First-principles data

r²SCAN run on tetragonal Y4TiN5 [I4/mmm], (110) surface plane finished: work function = 1.93 eV
r²SCAN run on Sc6Cu2O [P21/c], (10-1) surface finished: work function = 2.72 eV
r²SCAN run on tetragonal LaNb2Ge2 [I4/mmm], (001) surface plane finished: work function = 2.50 eV
r²SCAN run on Ta8B11 [Cmcm], (151) surface finished: work function = 4.35 eV
r²SCAN run on orthorhombic LaPtSi2 [Cmcm], (101) surface plane finished: work function = 3.94 eV
r²SCAN run on tetragonal Pt5SnSi [P4/mmm], (111) surface plane finished: work function = 5.00 eV
r²SCAN run on cubic Sc6Mg2N [Fm-3m], (110) surface plane finished: work function = 3.46 eV
r²SCAN run on monoclinic Fe5Ge [C2/m], (010) surface plane finished: work function = 4.67 eV
r²SCAN run on triclinic W11Al4 [P-1], (10-1) surface plane finished: work function = 3.86 eV
r²SCAN run on monoclinic IrIn [C2/m], (010) surface plane finished: work function = 4.76 eV
r²SCAN run on CrB-type tantalum monoboride, (131) surface plane finished: work function = 3.72 eV [lab value: TaB (Cmcm): work function = 2.9 eV]
r²SCAN+rVV10 run on orthorhombic Sr3NiZn2 [Pnma], (100) surface plane finished: work function = 2.71 eV